{"formula": "Ca3Ga3Ge2TaO14", "sg": "P321", "xc": "DFT-r2SCAN", "hole hopping activation energy Ea [eV]": 0.55}